Compound  Case  Functional  Remark  Thermochemical threshold energy at 0 K [eV]
gas-phase dissociative electron attachment e⁻ + AlH(iPr) → Al(iPr) + H⁻  -  PBE0-D3(BJ)//ωB97X-D3(BJ)  not checked against measurements  1.46
the gas-phase dissociative electron attachment e⁻ + YCl3(PH3) → YCl3⁻ + PH3  -  ωB97M-V//ωB97X-D3(BJ)  not checked against measurements  -0.64
gas-phase ion-pair formation e⁻ + Si(NHtBu) → Si⁻ + NHtBu⁺ (rearranged) + e⁻  -  PBE0-D3(BJ)//ωB97X-D3(BJ)  not checked against measurements  7.64
gas-phase ion-pair formation e⁻ + SbMe2(iPr) → SbMe2⁻ + iPr⁺ + e⁻  -  ωB97M-V//ωB97X-D3(BJ)  not checked against measurements  8.63
the gas-phase dissociative ionization e⁻ + TeO2Br2 → TeO2Br⁺ (rearranged) + Br + 2 e⁻  -  B2GP-PLYP-D3(BJ)//ωB97X-D3(BJ)  not checked against measurements  11.24
gas-phase dissociative ionization e⁻ + Ti(MeCp)Br3 → Ti(MeCp)Br2⁺ + Br + 2 e⁻  -  PBE0-D3(BJ)//ωB97X-D3(BJ)  not checked against measurements  10.45
the gas-phase dissociative electron attachment e⁻ + Te(vinyl)Cl → Te(vinyl) + Cl⁻  -  B2GP-PLYP-D3(BJ)//ωB97X-D3(BJ)  not checked against measurements  -0.96
the gas-phase dissociative ionization e⁻ + CH3CF2CH3 → CH3CFCH3⁺ + F + 2 e⁻  parent molecule: 2,2-difluoropropane  ωB97M-V//ωB97X-D3(BJ)  -  12.21
electron-attachment-induced cleavage of vapor-phase GaH₃(PH₃) into neutral GaH₂(PH₃) and the atomic hydrogen anion  -  ωB97M-V//ωB97X-D3(BJ)  not checked against measurements  2.68
electron-attachment-induced cleavage of vapor-phase TiF₂(OH) into neutral TiF(OH) and the atomic fluorine anion  -  CCSD(T)//ωB97X-D3(BJ)  not checked against measurements  3.14
gas-phase dissociative ionization e⁻ + InH2(OSiMe3) → InH2⁺ + OSiMe3 + 2 e⁻  -  B2GP-PLYP-D3(BJ)//ωB97X-D3(BJ)  not checked against measurements  10.89
EI fragmentation BeO + e⁻ → O⁺ + Be + 2e⁻ in the gas phase  -  PBE0-D3(BJ)//ωB97X-D3(BJ)  not checked against measurements  18.23